Calculated properties

crystal, functional, ΔS_rxn at 298 K and 1 bar [J/(mol K)], ZPE correction to ΔH_rxn [kJ mol⁻¹]
gas-phase silylation reaction In(CH3)3 + Si2H6 → In(SiH3)(CH3)2 + SiH3CH3, ωB97X-D3(BJ), 0.6, 3.5